DFT results

## kesterite CZTS, V_Sn×, cell size N_atoms = 32
r2SCAN results
average outward relaxation of the first-neighbor shell around the defect: -0.063 Å
largest displacement magnitude among host-lattice atoms: 0.169 Å

## In3GaAs4 (space group P-43m), neutral In vacancy, 32-atom cell
PBE results
average outward relaxation of the first-neighbor shell around the defect: -0.314 Å
largest displacement magnitude among host-lattice atoms: 0.329 Å

## TiSnBa2O6 (space group Amm2, no. 38), V_Ba×, cell size N_atoms = 30
PBE results
average outward relaxation of the first-neighbor shell around the defect: 0.066 Å
largest displacement magnitude among host-lattice atoms: 0.143 Å

## Hf2ZrTiO8 (space group C2/m), neutral Hf vacancy, 36-atom cell
PBE results
average outward relaxation of the first-neighbor shell around the defect: 0.164 Å
largest displacement magnitude among host-lattice atoms: 0.364 Å

## BST50 (BaSrTi2O6) (space group P4mm, no. 99), V_O× (site 3 of 4), cell size N_atoms = 30
PBE results
average outward relaxation of the first-neighbor shell around the defect: 0.138 Å
largest displacement magnitude among host-lattice atoms: 0.195 Å

## Sn3Ge3N8 (space group P-6, no. 174), V_N× (next to 2 Ge and 1 Sn), cell size N_atoms = 28
r2SCAN results
average outward relaxation of the first-neighbor shell around the defect: -0.130 Å
largest displacement magnitude among host-lattice atoms: 0.422 Å

## Zn2Mg3O5 (space group C2/m, no. 12), Mg_Zn×, cell size N_atoms = 30
PBEsol results
average outward relaxation of the first-neighbor shell around the defect: -0.024 Å
largest displacement magnitude among host-lattice atoms: 0.031 Å

## rhombohedral lanthanum gallate, La_Ga×, cell size N_atoms = 30
PBEsol results
average outward relaxation of the first-neighbor shell around the defect: 0.224 Å
largest displacement magnitude among host-lattice atoms: 0.685 Å

## GeBiSb3Te7 (space group P3m1, no. 156), V_Te× (site 6 of 7), cell size N_atoms = 36
rev-vdW-DF2 results
average outward relaxation of the first-neighbor shell around the defect: -0.158 Å
largest displacement magnitude among host-lattice atoms: 0.389 Å

## ScSb3Te6 (space group Cm, no. 8), V_Te× (site 3 of 6), cell size N_atoms = 30
PBE+D3(BJ) results
average outward relaxation of the first-neighbor shell around the defect: 0.293 Å
largest displacement magnitude among host-lattice atoms: 0.320 Å

## PdPtSe4 (space group P2/m, no. 10), Pd_Se× (next to 2 Pd and 1 Pt), cell size N_atoms = 24
rVV10 results
average outward relaxation of the first-neighbor shell around the defect: -0.039 Å
largest displacement magnitude among host-lattice atoms: 0.468 Å

## MoWCo4 (space group F-43m), neutral Mo-on-Co antisite, 24-atom cell
PBEsol results
average outward relaxation of the first-neighbor shell around the defect: 0.026 Å
largest displacement magnitude among host-lattice atoms: 0.099 Å

## fcc Ir (space group Fm-3m), neutral Ir vacancy, 27-atom cell
PBEsol results
average outward relaxation of the first-neighbor shell around the defect: -0.029 Å
largest displacement magnitude among host-lattice atoms: 0.029 Å

## MgSnO2 (space group Pm), neutral O vacancy (site 5 of 6), 24-atom cell
rev-vdW-DF2 results
average outward relaxation of the first-neighbor shell around the defect: 0.001 Å
largest displacement magnitude among host-lattice atoms: 0.479 Å

## Ga3AlN4 (space group Pm), neutral Al-on-Ga antisite (site 1 of 3), 32-atom cell
PBEsol results
average outward relaxation of the first-neighbor shell around the defect: -0.046 Å
largest displacement magnitude among host-lattice atoms: 0.051 Å

## Al2CuNi (space group P4/mmm, no. 123), V_Cu×, cell size N_atoms = 32
PBE results
average outward relaxation of the first-neighbor shell around the defect: -0.066 Å
largest displacement magnitude among host-lattice atoms: 0.066 Å

## AlGaSb2 (space group P3m1, no. 156), Ga_Sb× (next to 3 Al and 1 Ga), cell size N_atoms = 36
PBEsol results
average outward relaxation of the first-neighbor shell around the defect: -0.159 Å
largest displacement magnitude among host-lattice atoms: 0.209 Å

## Co4GeSi3 (space group R3, no. 146), V_Co× (next to 6 Co, 1 Ge and 6 Si), cell size N_atoms = 32
PBEsol results
average outward relaxation of the first-neighbor shell around the defect: -0.030 Å
largest displacement magnitude among host-lattice atoms: 0.114 Å

## AlGaIn2O6 (space group R3, no. 146), V_Ga×, cell size N_atoms = 40
PBEsol results
average outward relaxation of the first-neighbor shell around the defect: 0.165 Å
largest displacement magnitude among host-lattice atoms: 0.300 Å

## ZrTi3O8 (space group Cm), neutral O vacancy (site 7 of 8), 36-atom cell
PBEsol results
average outward relaxation of the first-neighbor shell around the defect: 0.059 Å
largest displacement magnitude among host-lattice atoms: 0.225 Å

## rosiaite-type lead metaantimonate, V_Sb×, cell size N_atoms = 27
r2SCAN results
average outward relaxation of the first-neighbor shell around the defect: 0.238 Å
largest displacement magnitude among host-lattice atoms: 0.307 Å

## InGa2P2As (space group Cm, no. 8), V_P×, cell size N_atoms = 30
PBEsol results
average outward relaxation of the first-neighbor shell around the defect: -0.175 Å
largest displacement magnitude among host-lattice atoms: 0.952 Å

## CoFe3B4 (space group Amm2, no. 38), V_B× (site 1 of 3), cell size N_atoms = 24
PBEsol results
average outward relaxation of the first-neighbor shell around the defect: -0.022 Å
largest displacement magnitude among host-lattice atoms: 0.049 Å

## AlScCS (space group Pmm2, no. 25), V_S×, cell size N_atoms = 32
PBE results
average outward relaxation of the first-neighbor shell around the defect: -0.023 Å
largest displacement magnitude among host-lattice atoms: 0.075 Å

## rhombohedral lanthanum aluminate, La_Al×, cell size N_atoms = 40
PBEsol results
average outward relaxation of the first-neighbor shell around the defect: 0.262 Å
largest displacement magnitude among host-lattice atoms: 0.398 Å

## Cs2SiAsP (space group Ima2, no. 46), P_Si×, cell size N_atoms = 30
PBEsol results
average outward relaxation of the first-neighbor shell around the defect: 0.019 Å
largest displacement magnitude among host-lattice atoms: 0.152 Å

## Ta2VC3 (space group I4/mmm), neutral C vacancy (next to 2 Ta and 4 V), 30-atom cell
PBEsol results
average outward relaxation of the first-neighbor shell around the defect: 0.172 Å
largest displacement magnitude among host-lattice atoms: 0.208 Å

## Sn3SiGe4 (space group P3m1, no. 156), Ge_Si×, cell size N_atoms = 32
PBEsol results
average outward relaxation of the first-neighbor shell around the defect: 0.033 Å
largest displacement magnitude among host-lattice atoms: 0.036 Å

## lanthanum oxyiodide (LaOI) (space group P4/nmm, no. 129), V_I×, cell size N_atoms = 24
PBE+D3(BJ) results
average outward relaxation of the first-neighbor shell around the defect: -0.008 Å
largest displacement magnitude among host-lattice atoms: 0.027 Å

## GeSi3C3Sn (space group P3m1, no. 156), V_C× (site 1 of 3), -1.5% biaxial epitaxial strain on (0001) (ordered-phase indexing), 32-atom simulation cell
PBEsol results
average outward relaxation of the first-neighbor shell around the defect: -0.272 Å
largest displacement magnitude among host-lattice atoms: 1.273 Å

## Ni3Sn-type CdMg3, V_Cd×, cell size N_atoms = 24
PBE results
average outward relaxation of the first-neighbor shell around the defect: -0.016 Å
largest displacement magnitude among host-lattice atoms: 0.023 Å

## Ga3P2As (space group P3m1, no. 156), P_Ga× (next to 3 As and 1 P), cell size N_atoms = 24
PBEsol results
average outward relaxation of the first-neighbor shell around the defect: 0.009 Å
largest displacement magnitude among host-lattice atoms: 0.080 Å